Sc₃FePd₂ [P4/mmm] / DFT (r2SCAN) / average Bader charge of Sc: 1.50 e / average Bader charge of Fe: -1.40 e / average Bader charge of Pd: -1.55 e
Fe2AlGe [P4/mmm] / DFT (r2SCAN) / average Bader charge of Fe: -0.70 e / average Bader charge of Al: 1.84 e / average Bader charge of Ge: -0.45 e